| Crystal | Symmetry | System | Functional | Remark | Result |
|---|---|---|---|---|---|
| polar orthorhombic (Pca21) HfO2 with Ba on 6.25% of the cation sites and Nb on 12.5% of the cation sites | - | zero stress, single Hf26Nb4Ba2O64 SQS cell, homogeneous polarization switching with polar and spacer layers interchanged | PBEsol | the same calculation in r2SCAN+rVV10 missed its lab check; real films switch at far lower fields | intrinsic switching field from the maximum slope of the energy path, forward 10.9 MV/cm; intrinsic coercive field from max. dE/dP along the path, backward switching 8.9 MV/cm |
| silicon dangling bond backed by one germanium, one oxygen and one silicon atom near the interface of HfO2/SiO2 on Si0.5Ge0.5(001) strained to the silicon lattice | - | 0.4 Å into the Si0.5Ge0.5 from interface 4, the lower (001) face of Si0.5Ge0.5 against SiO2, total charge 0, reaction: Si-H + H2O → Si-OH + H2 | r2SCAN + harmonic transition-state theory | one path at one site in one model; only H's modes are counted; no tunnelling; not checked against measurements | ratio of forward rate constants for H and D, kf(H)/kf(D), at 125 °C 4.1; ratio of forward rate constants for H and D, kf(H)/kf(D), at 400 °C 2.5 |
| interstitial H near the SiO2/4H-SiC interfaces on both polar faces (model 3) | - | 0.1 Å into the amorphous SiO2 from interface 2, the C face, (000-1), of 4H-SiC against SiO2, bonded to 1 C at charge +1, bonded to 1 Si at charge -1 | HSE06 | one site in one model | spin-only total magnetic moment of the supercell, charge state 0 1 μB; distance from the H atom to its nearest bonded neighbor, C, in the 0 charge state 1.072 Å; intrinsic atomic orbital charge, H atom, q = 0 0.20 e; largest local magnetic moment by Hirshfeld analysis, on Si, charge state 0 0.60 μB |
| interstitial-type O defect near the boundary of non-crystalline ZrO2 on non-crystalline Al2O3 | - | site 1.2 Å deep on the a-Al2O3 side of interface 2, coordination 1 Al + 1 O + 1 Zr for q = 0, 2 Al + 1 Zr for q = -2 | HSE06 | one site in one model | spin-only total magnetic moment of the supercell, charge state -1 1 μB; distance from the O atom to its nearest bonded neighbor, Al, in the -1 charge state 1.901 Å; intrinsic atomic orbital charge, O atom, q = -1 -0.66 e; largest local magnetic moment by Hirshfeld analysis, on O, charge state -1 0.54 μB |
| Ge(100)-p(2×2) (clean, buckled dimers) | - | N atom (bonded to 2 H and N, and to Ge of the surface) of intact adsorbed N2H4, θ = 0.78 nm⁻² | PBEsol ΔSCF on r2SCAN+rVV10 geometries | not checked against measurements | N 1s binding energy shift relative to N bonded to 2 H and N in gas-phase N2H4 0.39 eV |
| GaF3(01-12) with one added GaF3 unit | - | reaction Ga* + 3 F* + Ga(NMe2)3(g) → GaF2(NMe2)(g) + GaF(NMe2)2(g) at the added Ga atom (originally bonded to 6 F), 2.01 nm² slab cell | RPBE//r2SCAN+rVV10 | r2SCAN+rVV10 missed its lab check on which materials etch | total reaction energy per atom removed 0.36 eV |
| dissociation of adsorbed CH3O into CH3* and O* on Al-terminated NiAl(100) | - | - | harmonic transition-state theory on r2SCAN+rVV10//rev-vdW-DF2 | the same calculation in rev-vdW-DF2 missed its lab check on barriers | 200 °C forward rate constant, log10(k/s⁻¹) -1.6; 300 °C forward rate constant, log10(k/s⁻¹) 1.2; 400 °C forward rate constant, log10(k/s⁻¹) 3.1; log10 of the backward rate constant in site⁻¹ s⁻¹ at 300 °C and unit coverages -11.3 |
| gaseous SiCl2(NCMe) | - | name: (acetonitrile)dichlorosilicon | binary-encounter-Bethe (BEB) theory on G0W0 levels//ωB97X-D3(BJ) | not checked against measurements | σ_ion (total, electron impact, 10 eV) 0.446 Å²; σ_ion (total, electron impact, 12 eV) 1.40 Å²; σ_ion (total, electron impact, 15 eV) 3.74 Å²; σ_ion (total, electron impact, 20 eV) 7.70 Å²; σ_ion (total, electron impact, 30 eV) 13.1 Å²; σ_ion (total, electron impact, 50 eV) 17.1 Å² |
| amorphous In-Ga-O with In:Ga = 1:2 | - | Ga atom (bonded to 5 O; to 4 O without the defect; 3.73 Å from the defect) at an O vacancy (charge +2; the missing O was bonded to 3 Ga; nearest metals Ga at 2.0 Å, Ga at 2.1 Å, Ga at 2.2 Å, In at 3.2 Å and Ga at 3.7 Å) | HSE06 on r2SCAN geometries | such values missed their lab check; a learned potential made the glass; includes a lasting rearrangement of the glass | NQCC C_Q for Ga-71 23.9 MHz |
| rhombohedral LaAlO3 | R-3c | Si_i defect, lowest-energy state along the hop path | r²SCAN | rough, as the host's stress is far from linear; depends on the cell's size; a rival form or path lies close; not checked against measurements | Ω_rel at q = 0 22.9 Å3 |
| m-HfO2 | - | F_O–Lu_Hf, charge-state-specific ground-state geometry | HSEsol | one charge would lose its carrier to a band; not checked against measurements | E(-/0) - E_VBM 5.66 eV; d(ET − EV)/dp, 0/-1 level 25 meV/GPa; pressure coefficient of EC − ε(0/-1) -14 meV/GPa |
| amorphous SiO2 with 4.1 F per nm² | - | etch step (*O)SiF3 + Cl2(g) → *OCl + SiClF3(g) (Cl2 breaking the last Si-O back bond; once the site has reacted with 2 HF), at a site where one Si atom starts bonded to F at 1.56, F at 1.57, F at 1.57, O at 1.60 Å, 1.45 nm² cell | ωB97M-V//r2SCAN+rVV10 | not checked against measurements; one patch of a glass that a learned potential made; one site of one small amorphous model; the surface is metastable, as it has a lower form | E_ads before reaction (negative = bound) -0.23 eV; ΔEr from isolated reactants to desorbed products 1.81 eV; energy of the separated products relative to the separated reactants, at the most favourable site found 1.45 eV; ΔE from separated reactants to adsorbed products, prior to desorption 1.51 eV |
| PbF2 (β polymorph), (111) surface | - | ligand transfer F* + SiHCl(CH3)2 → Cl* + SiHF(CH3)2, which hands Cl to a top Pb atom (originally bonded to 7 F), 1.35 nm² slab cell | rev-vdW-DF2//r2SCAN+rVV10 | not checked against measurements; may include a rearrangement of the surface | ΔE from separated reactants to adsorbed products, prior to desorption -0.85 eV |
| amorphous indium gallium zinc oxide with an atomic ratio of In:Ga:Zn = 1:3:2 | - | O atom (bonded to 1 In and 2 Ga; 3.80 Å from the defect) at interstitial H (charge +1; as a hydroxyl; nearest metals Zn at 2.3 Å, Ga at 2.3 Å, Zn at 2.8 Å, Ga at 2.9 Å and Ga at 3.0 Å) | r²SCAN | such values missed their lab check; a learned potential made the glass; includes a lasting rearrangement of the glass | C_Q(¹⁷O) 5.17 MHz; EFG asymmetry parameter η 0.01 |
| amorphous InGaZnO4 with no adsorbates or capping groups | - | etch step (*Br)(*OH)GaBr2 → the surface without it + GaBr3(g) (GaBr3 leaving; once the site has reacted with 3 HBr), Ga site with initial bond lengths Ga-O 1.93 Å and Ga-Br 2.28, 2.28, 2.39 Å, breaking the 1.93 Å bond, 1.16 nm² cell | rev-vdW-DF2//r2SCAN+rVV10 | not checked against measurements; it's only for a move to another site; one patch of a glass that a learned potential made | ΔE to the adsorbed products, before desorption 0.08 eV |
| Cu3Al | Pmmn | unsupported nanowire of diameter 0.47 nm with its axis along [100], made, 6 atoms per axial period (Al2Cu4), setting with b longer than a | RPBE on rescaled r2SCAN geometries | not checked against measurements | per-atom excess energy E_exc vs. bulk (0 K, extra atoms vs. Al metal) 0.893 eV per atom; nominal-area surface energy γ (0 K, excess atoms at the chemical potential of bulk Al metal) 1.33 J/m² |